{"compound": "H-covered Si(001)-2×1, with one Ge atom in the nearest like top site that isn't bonded to the site", "system": "reaction H* + H* → H2(g) (recombinative desorption) at the two atoms of one dimer (Si-H and Si-H), 2.36 nm² cell", "method": "RPBE//r2SCAN+rVV10", "remark": "r2SCAN+rVV10 missed its lab check on barriers", "barrier height [eV]": 2.53, "reverse barrier height with respect to the products in their adsorbed state [eV]": 0.67}
{"compound": "amorphous SiO2 slab with 4.1 Si-bound CH3 groups per nm² of surface", "system": "etch step (*O)2Si(CH3)2 + H2O(g) → (*O)Si(CH3)2(OH) + *OH (H2O breaking the Si-O back bond), attack on the 1.64 Å bond of the Si with pre-reaction bonds to O (1.64, 1.65 Å) and C (1.84, 1.85 Å), in a cell of 1.45 nm²", "method": "RPBE//r2SCAN+rVV10", "remark": "r2SCAN+rVV10 missed its lab check on barriers; a higher saddle may lie on the way; may include the release of crowding strain; one patch of a glass that a learned potential made; one site of one small amorphous model", "energy barrier from the adsorbed reactants to the transition state [eV]": 1.48, "TS energy relative to isolated reactants [eV]": 1.47, "reverse activation energy [eV]": 1.85}
{"compound": "Si(001)-(2×1)-Cl surface with the in-plane lattice strained −1.5% from its unstrained value", "system": "reaction H(g) + Cl* → HCl(g) (abstraction by a radical) at a surface Si atom, in-plane supercell area 2.29 nm²", "method": "HSE06-D3(BJ)//r2SCAN+rVV10", "remark": "r2SCAN+rVV10 missed its lab check on barriers", "activation barrier from the adsorbed state [eV]": 0.36, "ETS relative to separated reactants [eV]": 0.34, "reverse barrier height with respect to the products in their adsorbed state [eV]": 0.93, "overall activation energy, largest rise from any state to a later one, with desorption included [eV]": 0.36}
{"compound": "Ge(100)-2×1:H, with a single H on every dimer atom", "system": "reaction Ge-H* + PH3 → Ge-PH2* + H2, in-plane cell area 1.28 nm²", "method": "ωB97M-V//r2SCAN+rVV10", "remark": "r2SCAN+rVV10 missed its lab check on barriers", "Ea from the adsorbed state [eV]": 2.62, "ETS relative to the separated reactants [eV]": 2.32}